- TaHf$_2$RbO$_7$ [Pnma]: r2SCANh low-frequency dielectric constant 13.9
- TaGaO$_4$ [Cmmm]: r²SCAN low-frequency dielectric constant 43.5
- Ga2AlAs3 [P3m1]: HSEsol low-frequency dielectric constant 11.8
- T2-Al$_2$MgC$_2$: r2SCANh low-frequency dielectric constant 19.5